First-principles data

crystal	symmetry	functional	remark	result
Ba3TiMoO8	R3m	r2SCAN	has imaginary modes	clamped-ion dielectric permittivity ε(∞) 3.65; RI 1.91; optical birefringence 0.025; R (below Eg) 0.098; electronic polarisability 24.5 Å³ per formula unit; max. polar LO freq. 941 1/cm
Li2BaSiO4	P63cm	HSE06	-	clamped-ion dielectric permittivity ε(∞) 2.83; RI 1.68; optical birefringence 0.002; R (below Eg) 0.065; electronic polarisability 9.07 Å³ per formula unit
Rb3Sc(OH)6	R-3c	r2SCAN	has imaginary modes	clamped-ion dielectric permittivity ε(∞) 2.50; RI 1.58; optical birefringence 0.022; R (below Eg) 0.051; electronic polarisability 17.0 Å³ per formula unit; max. polar LO freq. 3808 1/cm
In2Ru2O7	Fd-3m	HSE06	-	clamped-ion dielectric permittivity ε(∞) 6.85; RI 2.62; optical birefringence 0.000; R (below Eg) 0.200; electronic polarisability 19.7 Å³ per formula unit